According to r2SCAN with HSE06 band edges, the V_In defect in ordered In₀.₅Ga₀.₅N in I4̄2d (remark: further charges may be stable) has a number of unpaired electrons per defect of charge +3 of 0.00 and a number of unpaired electrons per defect of charge -1 of 2. According to r2SCAN with HSE06 band edges, Al on Ti's site in Pb2ZrTiO6 in P4mm (remark: further charges may be stable) has a number of unpaired electrons per defect of charge +1 of 0.00, a number of unpaired electrons per defect of charge 0 of 1 and a number of unpaired electrons per defect of charge -1 of 0.00. According to r2SCAN with HSE06 band edges, the V_O defect in Zr₃O₃N₂ in Cm (Wyckoff position 2a at (0.9, 0, 0.55), chemical potentials most favourable to the defect) (remark: further charges may be stable) has a defect formation energy E^f for a mid-gap Fermi level of 1.05 eV. At the r2SCAN+rVV10 level, the (130) zirconium triselenide surface in Cmcm (terminated by Se over Se (out of ZrSe), Zr (out of ZrSe), Se and Se, from the bulk band edges) shows an IP of 5.33 eV. At the HSE06 level, the V_O–N_O pair in hexagonal lanthanum(III) oxide (remark: a level of N_O–v_O may be missing) shows a metastable ε(+5/+4) − Ev of 1.43 eV, a metastable Ec − ε(+5/+4) of 3.88 eV, a metastable ε(+4/+3) − Ev of 1.85 eV, a metastable Ec − ε(+4/+3) of 3.46 eV, a metastable ε(+3/+2) − Ev of 1.70 eV and a metastable Ec − ε(+3/+2) of 3.60 eV. At the r²SCAN level, the Cuᵢ–N_O pair in alpha-aluminium oxide (remark: N_O–Cu_i(+5) may not be converged) shows a metastable ε(+5/+4) − Ev of -1.33 eV. According to r²SCAN, the (110) double perovskite barium yttrium tantalate surface in Fm3̄m (terminated by 2 O over Ba₂YTaO₂) has an outward relaxation of surface O atoms relative to the slab center of -0.18 Å. According to r2SCAN+rVV10, the (101̄0) Tb₅Sb₃ surface in P6₃/mcm (terminated by Sb over Tb) has an outward relaxation of surface Sb atoms relative to the slab center of 0.04 Å. At the r2SCAN+U level, the (110) NaCrSi₂O₆ surface in C2/c (terminated by O over CrO) shows an ESS − EV (filled surface states) of 0.47 eV, an empty surface state depth below EC of 0.34 eV and an isotropic part of the surface stress tensor (positive for tension) of 0.6 N/m. According to r2SCAN+rVV10, the (001) surface of Bi4(P2Se6)3 in P-1 (ending in Se over Se and 3 Se) has an outward relaxation of surface Se atoms relative to the slab center of 0.12 Å. At the r²SCAN level, vacancy-assisted diffusion of substitutional N on O sites in rutile germanium oxide (singly positive) shows a 3D migration barrier of 2.54 eV and a highest saddle-point energy for solute jumps of 2.54 eV. According to HSE06, the Al_Mg defect in Cu₂MgSiTeSe₃ in Cm has an ε(+1/0) − Ev of 1.55 eV and an Ec − ε(+1/0) of 0.22 eV. At the r²SCAN level, the (100) surface of Ti4GeSi3 in P21/m (ending in 2 Ti over GeSi) shows an outward relaxation of surface Ti atoms relative to the slab center of -0.19 Å. At the HSE06 level, the (010) La₈Cu₃O₁₆ surface in P1 (terminated by O over LaO, from the bulk band edges) shows a CBM depth below vacuum of 3.18 eV. According to r²SCAN, the (100) NiPt₈ surface in I4/mmm (terminated by a half layer of NiPt₂ over 3 Pt) has an outward relaxation of surface Ni atoms relative to the slab center of -0.34 Å and an outward relaxation of surface Pt atoms relative to the slab center of -0.25 Å. At the r2SCAN with HSE06 band edges level, the In_Hg defect in Hg₂P₂O₇·2H₂O in P1̄ (lattice site 2i, frac. coords [0.26, 0.64, 0.26]) (remark: further charges may be stable) shows an ε(+1/0) − Ev of 3.06 eV and an Ec − ε(+1/0) of 0.71 eV.